{"compound": "MgCoO2(1 0 1) surface", "space_group": "P21/m", "method": "r²SCAN+U+rVV10", "surface energy [J/m²]": 1.23}